low-density a-InGaZnO4 (ρ = 4.75 g/cm³), O atom (neighbours Zn at 1.96 Å (which has 4 O), Zn at 2.01 Å (4 O), Zn at 2.09 Å (4 O), In at 2.15 Å (3 O); 3.47 Å from the defect) at an O vacancy holding one H (charge 0; as H on metal; the missing O was bonded to 1 In, 1 Ga and 1 Zn; nearest metals In at 1.8 Å, Zn at 2.0 Å, Ga at 2.3 Å, In at 3.7 Å and Zn at 4.1 Å); LAK on r2SCAN geometries (remark: not checked against measurements; a learned potential made the glass; this form is never the stable one in HSE06); Fermi contact coupling A_iso of ¹⁷O: -92.0 MHz; ¹⁷O HFC tensor principal value of least magnitude: -76.0 MHz; oxygen-17 principal hyperfine parameter A of intermediate magnitude: -76.0 MHz; ¹⁷O hyperfine principal value (largest in magnitude): -124 MHz